| compound | system | theory | remark | activation barrier (from the adsorbed state) [eV] | transition-state energy (relative to the separated reactants) [eV] |
|---|---|---|---|---|---|
| OH-covered SiO2 (0001) surface (α-quartz model) with 9.7 silanediol-type hydroxyls per nm², counted as OH | etch step (*O)2SiF2 + HCl(g) → (*O)SiClF2 + *OH (HCl breaking the Si-O back bond), cell area 1.44 nm² | RPBE//r2SCAN+rVV10 | r2SCAN+rVV10 missed its lab check on barriers; a higher saddle may lie on the way; the saddle covers only a later part of the step | 1.80 | 1.63 |